DFT results

When the (110) surface of CoCu2Ti [P4mm] (8.6 Å film) is calculated with DFT (PBEsol), the density of states within about 0.2 eV of the Fermi energy is 0.512 states/eV per atom. We ran HSE06@PBE on trigonal In₂PAs [P3m1, No. 156] and found that its theoretical min. direct gap is 0.748 eV.